Calculated properties

With GGA-PBEsol, we obtain for the band of the rock of CH3 bonded to N (the higher in wavenumber of 2 such; one mode per cell) at the reacting site after the step O-HfCl3* + Me2NNH2 → O-HfCl2(NHNMe2)* + HCl (earlier: HfCl4 binds at O-H and loses Cl as HCl) on α-cristobalite SiO2(101) with 4.9 single silanols per nm² (1.6 nm² cell) (remark: such values missed their lab check in r2SCAN+rVV10; the product may have lower forms) a harmonic wavenumber of 1221 cm-1.